Compound, System, Functional, Remark, Quadrupole coupling C_Q of ¹⁷O [MHz]
low-density a-InGaZnO₄ model with ρ = 5.53 g·cm⁻³, "O atom (bonded to 1 In, 2 Ga and 1 Zn; 3.11 Å from the defect) at interstitial H (charge -1; as H on metal; nearest metals Zn at 1.7 Å, Zn at 1.9 Å, Zn at 2.1 Å, Ga at 2.7 Å and Zn at 2.7 Å)", LAK on r2SCAN geometries, such values missed their lab check; a learned potential made the glass; usually not the lowest form at this charge, -1.88